MVS predicts that tetragonal Be2CuAlS4 (space group I-42m, #121) has a calculated direct band gap of 2.902 eV.

r2SCAN gives In5N2P2As (space group R3m) a density of states within about 0.2 eV of the Fermi energy of 0.071 states/eV per atom.

PBEsol predicts that Ba2Ta2O7 (space group Imma) has an average volume per atom of 14.6 Å³/atom.

HSE06 predicts that rhombohedral RbTlSe (space group R3m, #160) (remark: without LO-TO splitting) has a maximum zone-center phonon frequency (no LO-TO splitting) of 125 cm⁻¹.

r2SCAN predicts that triclinic NaAg2BiBr3Cl3 (space group P1, #1) has an electron effective mass of 1.09 mₑ.

PBEsol gives tetragonal Cs5CuO2Te (space group P4/mmm, #123) (at 1 GPa) a lowest zone-center optical phonon frequency (negative if imaginary) of 31.51 cm⁻¹.

PBEsol predicts that cubic TiCuPtAl (space group F-43m, #216) has an average volume per atom of 14.1 Å³/atom.

PBEsol gives cubic Zn6TiO8 (space group Fm-3m, #225) an electron effective mass of 0.24 mₑ.

r2SCAN+rVV10 gives CuGeP2 (space group I-42d) (+1% biaxial strain in the (001) plane) a density of states within about 0.2 eV of the Fermi energy of 0.494 states/eV per atom.

HSE06 gives trigonal GaAl5NAs5 (space group P3m1, #156) a calculated direct band gap of 0.559 eV.

r2SCAN predicts that tetragonal CdCuOS (space group P4/nmm, #129) (-1.5% biaxial strain in the (100) plane) (remark: without LO-TO splitting) has a maximum zone-center phonon frequency (no LO-TO splitting) of 611 cm⁻¹.

r2SCAN gives rhombohedral ordered Cd0.25Hg0.75Te (space group R3m, #160) an average volume per atom of 35.5 Å³/atom.